{"formula": "Nb2Co2Al", "sg": "C2/m", "xc": "r2SCAN meta-GGA", "density of states N(E) averaged over approximately E_F ± 0.4 eV [states/eV per atom]": 0.920}
{"formula": "Zr2N", "sg": "I4_1/amd", "xc": "HSE06 hybrid DFT", "density of states N(E) averaged over approximately E_F ± 0.4 eV [states/eV per atom]": 0.320}
{"formula": "MgAu5Bi", "sg": "P4/mmm", "case": "point defect Au_Bi (q = 0), calculated in a cell of 28 atoms", "xc": "optB88-vdW", "density of states N(E) averaged over approximately E_F ± 0.4 eV [states/eV per atom]": 0.361}
{"formula": "hexagonal Fe3Sn", "case": "point defect Cr_Fe, on 1 of 18 sublattice sites", "xc": "HSEsol", "density of states N(E) averaged over approximately E_F ± 0.4 eV [states/eV per atom]": 0.372, "spin polarization near E_F [%]": -28.03, "net magnetic moment of the simulation cell (spin only) [μB]": 51.92, "maximum local spin moment [μB]": 3.325}
{"formula": "In3Ga3Se8", "sg": "R-3m", "case": "S substituting for Se (next to 2 Ga and 2 In), 1 in 16", "xc": "BEEF-vdW", "density of states N(E) averaged over approximately E_F ± 0.4 eV [states/eV per atom]": 0.274}
{"formula": "Nb3Mo5CN7", "sg": "Pm", "xc": "mBEEF", "density of states N(E) averaged over approximately E_F ± 0.4 eV [states/eV per atom]": 0.287}
{"formula": "YCu7O12", "sg": "Im-3", "case": "neutral O vacancy, 40-atom cell", "xc": "HSE06 hybrid DFT", "density of states N(E) averaged over approximately E_F ± 0.4 eV [states/eV per atom]": 0.243}
{"formula": "AgAl7", "sg": "Fm-3m", "case": "point defect Sn_Al (next to 2 Ag and 10 Al), on 1 of 28 sublattice sites", "xc": "r2SCAN meta-GGA", "density of states N(E) averaged over approximately E_F ± 0.4 eV [states/eV per atom]": 0.321}
{"formula": "CdOsF6", "sg": "R-3", "xc": "DFT (PBEsol)", "density of states N(E) averaged over approximately E_F ± 0.4 eV [states/eV per atom]": 0.494, "spin polarization near E_F [%]": -99.31}
{"formula": "Sc4Rh2CoZn", "sg": "R-3m", "case": "point defect La_Sc (next to 1 Co, 4 Rh, 6 Sc and 3 Zn), on 1 of 16 sublattice sites", "xc": "DFT (PBEsol)", "density of states N(E) averaged over approximately E_F ± 0.4 eV [states/eV per atom]": 0.561}
{"formula": "Ca2PdZn7", "sg": "C222", "case": "point defect Sr_Ca, on 1 of 6 sublattice sites", "xc": "SOGGA", "remark": "doubtful", "density of states N(E) averaged over approximately E_F ± 0.4 eV [states/eV per atom]": 0.397}
{"formula": "Ni6InSn", "sg": "P-6m2", "xc": "LAK", "density of states N(E) averaged over approximately E_F ± 0.4 eV [states/eV per atom]": 1.029}